{"formula": "L12 FePd3", "case": "substitutional rhodium impurity at the iron site, substitution level 1/8", "xc": "DFT (r2SCAN)", "remark": "doubtful", "net spin moment of the cell [μB]": 32.55}
{"formula": "rock salt ScSe", "sg": "Fm-3m", "case": "substitutional carbon impurity at the selenium site, substitution level 1/16", "xc": "DFT-LDA", "density of states within about 0.4 eV of the Fermi level [states/eV per atom]": 0.615}
{"formula": "TaSn3SSe7", "sg": "P3m1", "case": "substitutional yttrium impurity at the tantalum site, substitution level 1/4", "xc": "optB88-vdW", "density of states within about 0.4 eV of the Fermi level [states/eV per atom]": 0.161}
{"formula": "BaSi4O9", "sg": "P-6c2", "case": "substitutional tungsten impurity at the silicon site (4-fold site), substitution level 1/8", "xc": "OFR2", "remark": "doubtful: it includes the strain energy of another functional's geometry", "substitution energy [eV]": 4.96}
{"formula": "silver zinc fluoride (Ag3Zn2F8)", "sg": "C2/m", "xc": "PET-MAD-S 1.6 (machine-learned potential)", "volume [Å³/atom]": 14.4}
{"formula": "ordered Ga0.75Al0.25P0.25Sb0.75", "sg": "P3m1", "xc": "HISS+SOC", "calculated smallest direct gap [eV]": 0.485}
{"formula": "intermetallic Pd5Zn2Al", "sg": "I4/mmm", "xc": "DFT (r2SCAN)", "calculated band gap [eV]": 0.00}
{"formula": "intermetallic Sc5ZrRh6", "sg": "C2/m", "case": "substitutional palladium impurity at the rhodium site (next to 6 Sc and 2 Zr), substitution level 1/18", "xc": "DFT (r2SCAN)", "density of states within about 0.4 eV of the Fermi level [states/eV per atom]": 0.518}
{"formula": "thortveitite-type Y2Si2O7", "case": "substitutional cadmium impurity at the silicon site, substitution level 1/6", "xc": "PET-OMat-S (machine-learned potential)", "substitution energy [eV]": 10.27}
{"formula": "titanium tantalum niobium carbide (TiTa2Nb2C4)", "sg": "Cm", "xc": "PET-OMat-S (machine-learned potential)", "transverse speed of sound in a polycrystal [km/s]": 3.900, "elastic Debye temperature [K]": 557.9}
{"formula": "intermetallic Nb6Cr7(10-11)", "sg": "R-3m", "case": "12.5 Å slab", "xc": "DFT (r2SCAN)", "density of states within about 0.2 eV of the Fermi level [states/eV per atom]": 1.048}
{"formula": "YbOBr", "sg": "P4/nmm", "case": "sheet, 1-layer slab", "xc": "HSE06+D3(BJ)", "remark": "4f levels left out", "calculated band gap [eV]": 5.92}